Computed values

one Co atom adsorbed on Mo(110) containing 25 at.% Co in the topmost layer by transition-state theory on r²SCAN+rVV10 with PBEsol's prefactor (remark: not checked against measurements; the added element's arrangement is assumed) → rate per path of hopping in the easiest direction (25 °C) 13 s⁻¹, rate per path of hopping in the easiest direction (100 °C) 2600 s⁻¹, rate per path of hopping in the easiest direction (250 °C) 1.1e+06 s⁻¹, rate per path of hopping in the easiest direction (400 °C) 3e+07 s⁻¹
single Mo adatom on the Ru(0001) surface whose outermost layer is one-quarter Sb by transition-state theory on r²SCAN+rVV10 with PBEsol's prefactor (remark: not checked against measurements; the program warned about an electronic state; the slab's magnetism may be an artefact; the added element's arrangement is assumed) → rate per path of hopping in the easiest direction (25 °C) 5.7e-07 s⁻¹, rate per path of hopping in the easiest direction (100 °C) 0.0033 s⁻¹, rate per path of hopping in the easiest direction (250 °C) 65 s⁻¹, rate per path of hopping in the easiest direction (400 °C) 16000 s⁻¹
single Ru adatom on the Cu(111) surface whose outermost layer is one-quarter Ge by transition-state theory on RPBE with r²SCAN+rVV10's prefactor (remark: not checked against measurements; functionals disagree on its spin; the added element's arrangement is assumed) → rate per path of hopping in the easiest direction (25 °C) 2.1e+06 s⁻¹, rate per path of hopping in the easiest direction (100 °C) 3.6e+07 s⁻¹, rate per path of hopping in the easiest direction (250 °C) 9.1e+08 s⁻¹, rate per path of hopping in the easiest direction (400 °C) 5.4e+09 s⁻¹
single Cu adatom on the W(110) surface whose outermost layer is one-quarter Ga by transition-state theory on RPBE with r²SCAN+rVV10's prefactor (remark: not checked against measurements; the added element's arrangement is assumed) → rate per path of hopping in the easiest direction (25 °C) 2400 s⁻¹, rate per path of hopping in the easiest direction (100 °C) 140000 s⁻¹, rate per path of hopping in the easiest direction (250 °C) 1.4e+07 s⁻¹, rate per path of hopping in the easiest direction (400 °C) 1.9e+08 s⁻¹
W_1 on Ir(100) by transition-state theory on r²SCAN+rVV10 (remark: this method missed its lab check on barriers) → rate per path of hopping in the easiest direction (25 °C) 9.3e-18 s⁻¹, rate per path of hopping in the easiest direction (100 °C) 7.5e-12 s⁻¹, rate per path of hopping in the easiest direction (250 °C) 4.1e-05 s⁻¹, rate per path of hopping in the easiest direction (400 °C) 0.22 s⁻¹
single Cu adatom on the Co(0001) surface whose outermost layer is one-quarter Ni by transition-state theory on r²SCAN+rVV10 with RPBE's prefactor (remark: not checked against measurements; the added element's arrangement is assumed; only a scale, as the barrier is under 3 kT) → rate per path of hopping in the easiest direction (25 °C) 7.8e+10 s⁻¹, rate per path of hopping in the easiest direction (100 °C) 1.4e+11 s⁻¹, rate per path of hopping in the easiest direction (250 °C) 2.8e+11 s⁻¹, rate per path of hopping in the easiest direction (400 °C) 4.1e+11 s⁻¹
a single Rh adatom on Rh(110) by transition-state theory on r²SCAN+rVV10 with PBEsol's prefactor (remark: this method missed its lab check on barriers; functionals disagree on its spin; the slab's magnetism may be an artefact) → rate per path of hopping in the easiest direction (25 °C) 140 s⁻¹, rate per path of hopping in the easiest direction (100 °C) 14000 s⁻¹, rate per path of hopping in the easiest direction (250 °C) 2.8e+06 s⁻¹, rate per path of hopping in the easiest direction (400 °C) 5.2e+07 s⁻¹